Relaxed structures from a DFT study of the aqueous cleavage of the Ge-O bond of Ge(OH)3-OGe(OH)3 (a cluster model of GeO2) by acid hydrolysis with H3O⁺; 1 further explicit water

They can include metastable forms and fragments. Learned potentials proposed many of the starting structures.

The reactants' complex (2 Ge, 11 H and 9 O atoms, charge +1, singlet), relaxed in B3LYP-D4 in a continuum of water:
22
pbc="F F F"
O -2.452 -0.133 -2.572
Ge -1.41 0.229 -1.198
O -2.265 0.237 0.373
O -0.706 1.862 -1.17
O -0.184 -1.035 -1.271
Ge 1.33 -1.383 -0.422
O 0.793 -1.846 1.231
O 2.464 -0.037 -0.393
O 2.199 -2.667 -1.257
O 1.017 1.924 0.983
O -0.424 0.229 2.246
H -3.196 0.488 -2.65
H -2.925 -0.472 0.458
H -0.228 2.084 -1.988
H 1.513 -2.207 1.778
H 2.098 0.725 0.115
H 1.675 -3.481 -1.354
H 0.174 0.973 1.858
H 1.303 2.77 1.363
H 0.423 2.131 0.223
H -1.245 0.243 1.657
H 0.047 -0.632 1.992

The products' complex (2 Ge, 11 H and 9 O atoms, charge +1, singlet), relaxed in B3LYP-D4 in a continuum of water:
22
pbc="F F F"
O -1.704 1.556 -0.553
Ge -1.948 -0.083 -1.126
O -2.043 -1.318 0.173
O -3.493 -0.207 -1.974
O -0.532 -0.543 -2.101
Ge 2.065 0.878 0.123
O 3.65 1.641 0.266
O 1.965 -0.593 1.154
O 1.884 0.577 -1.592
O -0.193 -1.704 1.877
O 0.7 1.875 0.68
H -0.831 1.676 -0.096
H -2.917 -1.374 0.599
H -3.616 0.492 -2.638
H 3.905 1.81 1.189
H 2.699 -1.221 1.04
H 1.013 0.153 -1.804
H -0.462 -1.307 2.725
H -0.942 -1.526 1.188
H 0.682 -1.242 1.57
H 0.632 1.946 1.647
H -0.515 -1.484 -2.347

The products' complex (2 Ge, 11 H and 9 O atoms, charge +1, singlet), relaxed in B3LYP-D4 in a continuum of water:
22
pbc="F F F"
O 2.555 -0.328 -1.097
Ge 1.985 -1.679 -0.123
O 0.928 -1.152 1.235
O 3.486 -2.422 0.442
O 0.863 -2.78 -0.937
Ge -1.122 0.99 -1.029
O -1.405 -0.273 -2.213
O -1.13 0.241 0.639
O 0.508 1.535 -1.434
O -1.897 1.519 2.622
O -2.343 2.235 -0.808
H 1.843 0.334 -1.266
H 1.415 -0.715 1.955
H 3.346 -3.285 0.866
H -2.253 -0.733 -2.085
H -0.309 -0.325 0.899
H 0.772 2.341 -0.956
H -2.556 2.708 -1.631
H -1.547 2.427 2.627
H 1.187 -3.074 -1.805
H -1.464 0.817 1.474
H -2.864 1.619 2.626

An intermediate (2 Ge, 11 H and 9 O atoms, charge +1, singlet), relaxed in B3LYP-D4 in a continuum of water:
22
pbc="F F F"
O 0.109 -1.735 2.903
Ge 0.363 -0.511 1.659
O -0.729 0.847 2.046
O 2.054 -0.012 1.439
O -0.12 -1.065 0.063
Ge -0.083 -0.217 -1.506
O 0.049 -1.274 -2.919
O 0.364 1.5 -1.507
O 2.198 -0.625 -1.308
O -2.718 1.245 0.404
O -1.879 0.175 -1.661
H 0.771 -2.447 2.875
H -0.832 1.035 2.995
H 2.549 0.151 2.259
H 0.928 -1.682 -2.982
H 1.314 1.64 -1.375
H 2.786 -0.15 -1.919
H -2.838 2.2 0.251
H -1.974 1.132 1.086
H 2.5 -0.396 -0.403
H -2.423 -0.599 -1.878
H -2.388 0.786 -0.521

An intermediate (2 Ge, 11 H and 9 O atoms, charge +1, singlet), relaxed in B3LYP-D4 in a continuum of water:
22
pbc="F F F"
O -1.103 2.85 -1.721
Ge 0.168 2.077 -0.783
O 0.333 3.165 0.592
O 1.652 1.738 -1.659
O -0.444 0.451 -0.206
Ge 0.48 -1.2 0.246
O 1.689 -0.895 -1.027
O -0.977 -2.112 -0.186
O 0.815 -0.746 1.93
O -2.781 0.556 0.745
O 1.533 -2.927 0.749
H -1.271 2.405 -2.569
H 1.045 2.897 1.198
H 1.869 0.778 -1.556
H 2.508 -1.405 -0.911
H -0.9 -3.058 0.021
H 0.423 0.117 2.141
H -1.414 0.496 0.176
H -3.45 0.328 0.078
H -3.002 1.459 1.027
H 1.302 -3.318 1.611
H 1.526 -3.656 0.102
